Calculated properties

bare Mo(110) versus bare amorphous HfO2, initial uptake of MoCl5 after the inhibitor aniline (100 Pa; a layer with a one-molecule gap in each cell wherever it stays), precursor at 10 Pa
functional: transition-state theory on optB88-vdW//r2SCAN+rVV10 (no better than guessing on published processes)
remark: r2SCAN+rVV10 missed its lab check on sticking probabilities; first steps on ideal surfaces, not a film's selectivity; one patch of a glass that a learned potential made; this approach missed its lab check on selectivity; uptake on Mo(110) may be too high; uptake on bare HfO2 may be too high
log10 of the uptake rate on Mo(110) over that on bare HfO2 (400 °C): 0.0
log10 of the uptake rate on Mo(110) over that on bare HfO2 (550 °C): 0.0